Calculated properties

hybrid DFT (HSE06) predicts that BaSrAuSb [F4̄3m, no. 216] has an elastic modulus C44 of 15.51 GPa, a ν_H of 0.260, a speed of sound (longitudinal, polycrystalline) of 3.017 km s⁻¹, a v_t (polycrystal) of 1.719 km s⁻¹ and a Θ_D (elastic) of 177.0 K.
PET-OMat-S (machine-learned potential) predicts that HfNb₂Pt [P4₂/mmc, no. 131] has an elastic modulus C44 of 51.81 GPa, a ν_H of 0.322, a speed of sound (longitudinal, polycrystalline) of 4.616 km s⁻¹, a v_t (polycrystal) of 2.365 km s⁻¹ and a Θ_D (elastic) of 299.5 K.
SevenNet-l3i5 (machine-learned potential) predicts that CuGaGe₂O₆ [R3, no. 146] has an elastic modulus C44 of 27.35 GPa, a ν_H of 0.336, a speed of sound (longitudinal, polycrystalline) of 5.942 km s⁻¹, a v_t (polycrystal) of 2.957 km s⁻¹ and a Θ_D (elastic) of 455.7 K.
PET-OMat-S+D3(BJ) (machine-learned potential) gives CsZnAs [P-6m2] an elastic modulus C44 of 11.99 GPa, a ν_H of 0.249, a speed of sound (longitudinal, polycrystalline) of 3.394 km s⁻¹, a v_t (polycrystal) of 1.961 km s⁻¹ and a Θ_D (elastic) of 207.5 K.
PET-OMAD-S (machine-learned potential) gives Tl₂Ga₂AlN₅ [R3m, no. 160] an elastic modulus C44 of 46.61 GPa, a ν_H of 0.313, a speed of sound (longitudinal, polycrystalline) of 5.306 km s⁻¹, a v_t (polycrystal) of 2.770 km s⁻¹ and a Θ_D (elastic) of 388.7 K.
hybrid DFT (HSE06) gives MgLaScIn [F4̄3m, no. 216] an elastic modulus C44 of 55.96 GPa and a ν_H of 0.257.
PET-OMat-S (machine-learned potential) gives Fe4PdPt3 [I4/mmm] an elastic modulus C44 of 106.5 GPa, a ν_H of 0.302, a speed of sound (longitudinal, polycrystalline) of 4.697 km s⁻¹, a v_t (polycrystal) of 2.503 km s⁻¹ and a Θ_D (elastic) of 345.9 K.
Stillinger-Weber (force field) predicts that Cd₄HgTe₅ [R3m, no. 160] has an elastic modulus C44 of 16.98 GPa, a ν_H of 0.308, a speed of sound (longitudinal, polycrystalline) of 3.272 km s⁻¹, a v_t (polycrystal) of 1.724 km s⁻¹ and a Θ_D (elastic) of 177.2 K.
PET-MAD-S 1.6 (machine-learned potential) predicts that Ga₇P₂Bi₃Sb₂ [R3m, no. 160] has an elastic modulus C44 of 29.13 GPa, a ν_H of 0.248, a speed of sound (longitudinal, polycrystalline) of 3.860 km s⁻¹, a v_t (polycrystal) of 2.234 km s⁻¹ and a Θ_D (elastic) of 244.3 K.
PET-OMAD-S (machine-learned potential) predicts that In₅P₄As [I4̄m2, no. 119] has an elastic modulus C44 of 40.82 GPa, a ν_H of 0.292, a Vickers hardness H_V from an empirical formula of 4.568 GPa, a speed of sound (longitudinal, polycrystalline) of 4.567 km s⁻¹, a v_t (polycrystal) of 2.473 km s⁻¹ and a Θ_D (elastic) of 277.5 K.
PET-OMat-S (machine-learned potential) predicts that IrAgSn₄ [P4/mmm, no. 123] has an elastic modulus C44 of 13.61 GPa, a ν_H of 0.392, a speed of sound (longitudinal, polycrystalline) of 3.044 km s⁻¹, a v_t (polycrystal) of 1.281 km s⁻¹ and a Θ_D (elastic) of 149.3 K.
MACE-MPA-0 (machine-learned potential) gives Ti₄TaAg₃Al₂ [P4mm, no. 99] an elastic modulus C44 of 83.73 GPa, a ν_H of 0.330, a speed of sound (longitudinal, polycrystalline) of 5.203 km s⁻¹, a v_t (polycrystal) of 2.622 km s⁻¹ and a Θ_D (elastic) of 341.0 K.
Experimentally, Nb0.5Mo0.5 (alloy, bcc, Im-3m) has a Debye temperature of 380 K (calorimetric). HSE03 predicts that NbMo [Fd3̄m, no. 227] has an elastic modulus C44 of 40.12 GPa, a ν_H of 0.376, a speed of sound (longitudinal, polycrystalline) of 5.782 km s⁻¹, a v_t (polycrystal) of 2.575 km s⁻¹ and a Θ_D (elastic) of 340.6 K.
PET-OMat-S (machine-learned potential) predicts that Sc₃Co₂Ga [P4/mmm, no. 123] has an elastic modulus C44 of 56.97 GPa, a ν_H of 0.288, a speed of sound (longitudinal, polycrystalline) of 5.494 km s⁻¹, a v_t (polycrystal) of 2.996 km s⁻¹ and a Θ_D (elastic) of 390.4 K.
PET-OMat-S (machine-learned potential) gives Ta₂RuNi [P4/mmm, no. 123] an elastic modulus C44 of 93.02 GPa, a ν_H of 0.378, a speed of sound (longitudinal, polycrystalline) of 4.600 km s⁻¹, a v_t (polycrystal) of 2.040 km s⁻¹ and a Θ_D (elastic) of 276.8 K.
MACE-MPA-0 (machine-learned potential) gives CoGeN₂ [P6₃/mmc, no. 194] (remark: doubtful: it relaxed to a cell whose proportions differ from the given one's by over 8%) an elastic modulus C44 of 63.34 GPa, a ν_H of 0.313, a speed of sound (longitudinal, polycrystalline) of 4.680 km s⁻¹, a v_t (polycrystal) of 2.442 km s⁻¹ and a Θ_D (elastic) of 377.1 K.
PET-OMAD-S (machine-learned potential) gives Cd₄S₃Te [P3m1, no. 156] an elastic modulus C44 of 13.43 GPa, a ν_H of 0.367, a speed of sound (longitudinal, polycrystalline) of 3.759 km s⁻¹, a v_t (polycrystal) of 1.722 km s⁻¹ and a Θ_D (elastic) of 192.9 K.
PET-OMAD-S+D3(BJ) (machine-learned potential) predicts that NaCa₂BiO [P4/mmm, no. 123] has an elastic modulus C44 of 47.38 GPa, a ν_H of 0.183, a speed of sound (longitudinal, polycrystalline) of 4.724 km s⁻¹, a v_t (polycrystal) of 2.943 km s⁻¹ and a Θ_D (elastic) of 354.0 K.
PET-OMat-S (machine-learned potential) gives MgGa₂Se₄ (magnesium gallium selenide) [P4̄2m, no. 111] an elastic modulus C44 of 22.52 GPa, a ν_H of 0.272, a speed of sound (longitudinal, polycrystalline) of 3.866 km s⁻¹, a v_t (polycrystal) of 2.163 km s⁻¹ and a Θ_D (elastic) of 241.4 K.
PET-MAD-S 1.6 (machine-learned potential) predicts that CsHgInF₆ [P312, no. 149] has an elastic modulus C44 of 10.19 GPa, a ν_H of 0.376, a speed of sound (longitudinal, polycrystalline) of 2.747 km s⁻¹, a v_t (polycrystal) of 1.223 km s⁻¹ and a Θ_D (elastic) of 147.7 K.
GFN1-xTB (tight binding) gives Ga₄PAs₂Sb [P4̄m2, no. 115] an elastic modulus C44 of 33.88 GPa, a ν_H of 0.304, a Vickers hardness H_V from an empirical formula of 4.072 GPa, a speed of sound (longitudinal, polycrystalline) of 4.439 km s⁻¹, a v_t (polycrystal) of 2.355 km s⁻¹ and a Θ_D (elastic) of 268.6 K.
MACE-MPA-0 (machine-learned potential) predicts that Ta₃Mn₂Fe [P4/mmm, no. 123] has an elastic modulus C44 of 94.35 GPa, a ν_H of 0.315, a speed of sound (longitudinal, polycrystalline) of 5.296 km s⁻¹, a v_t (polycrystal) of 2.753 km s⁻¹ and a Θ_D (elastic) of 377.7 K.
MACE-MPA-0 (machine-learned potential) predicts that BaMgS₂O₈ [P3̄m1, no. 164] has an elastic modulus C44 of 30.42 GPa, a ν_H of 0.276, a speed of sound (longitudinal, polycrystalline) of 5.365 km s⁻¹, a v_t (polycrystal) of 2.984 km s⁻¹ and a Θ_D (elastic) of 402.1 K.
PET-OMAD-S (machine-learned potential) gives Sc3Ir2Zn [P4/mmm] an elastic modulus C44 of 82.37 GPa, a ν_H of 0.297, a speed of sound (longitudinal, polycrystalline) of 4.571 km s⁻¹, a v_t (polycrystal) of 2.457 km s⁻¹ and a Θ_D (elastic) of 319.1 K.
PET-MAD-S 1.6 (machine-learned potential) predicts that In₅Ga₂P₃Bi₄ [R3m, no. 160] has an elastic modulus C44 of 19.98 GPa, a ν_H of 0.316, a speed of sound (longitudinal, polycrystalline) of 3.326 km s⁻¹, a v_t (polycrystal) of 1.727 km s⁻¹ and a Θ_D (elastic) of 183.1 K.
PET-OMAD-S (machine-learned potential) predicts that PtCu2Al [P4/mmm] has an elastic modulus C44 of 87.29 GPa, a ν_H of 0.324, a speed of sound (longitudinal, polycrystalline) of 4.846 km s⁻¹, a v_t (polycrystal) of 2.475 km s⁻¹ and a Θ_D (elastic) of 352.6 K.
PET-OMat-S (machine-learned potential) predicts that Mo₄Pt [R3̄m, no. 166] has an elastic modulus C44 of 76.38 GPa, a ν_H of 0.339, a speed of sound (longitudinal, polycrystalline) of 5.401 km s⁻¹, a v_t (polycrystal) of 2.667 km s⁻¹ and a Θ_D (elastic) of 355.0 K.
PET-MAD-S 1.6+D3(BJ) (machine-learned potential) gives InGa2Sb3 [I-4m2] an elastic modulus C44 of 33.80 GPa, a ν_H of 0.273, a Vickers hardness H_V from an empirical formula of 3.842 GPa, a speed of sound (longitudinal, polycrystalline) of 3.800 km s⁻¹, a v_t (polycrystal) of 2.123 km s⁻¹ and a Θ_D (elastic) of 225.5 K.
PET-OMat-S (machine-learned potential) gives CaYRu₂Si₂ [P4mm, no. 99] an elastic modulus C44 of 35.40 GPa, a ν_H of 0.250, a speed of sound (longitudinal, polycrystalline) of 5.193 km s⁻¹, a v_t (polycrystal) of 2.999 km s⁻¹ and a Θ_D (elastic) of 366.5 K.
PET-OMat-S (machine-learned potential) predicts that RbY2TlSe4 [P-6m2] has an elastic modulus C44 of 19.54 GPa, a ν_H of 0.258, a speed of sound (longitudinal, polycrystalline) of 3.468 km s⁻¹, a v_t (polycrystal) of 1.981 km s⁻¹ and a Θ_D (elastic) of 210.2 K.
PET-OMat-S (machine-learned potential) predicts that Au₂AgSn [P4/mmm, no. 123] has an elastic modulus C44 of 21.37 GPa and a ν_H of 0.414.
MACE-MPA-0 (machine-learned potential) predicts that AlGeO₃ [P3̄1m, no. 162] has an elastic modulus C44 of 47.47 GPa, a ν_H of 0.289, a speed of sound (longitudinal, polycrystalline) of 7.637 km s⁻¹, a v_t (polycrystal) of 4.162 km s⁻¹ and a Θ_D (elastic) of 600.7 K.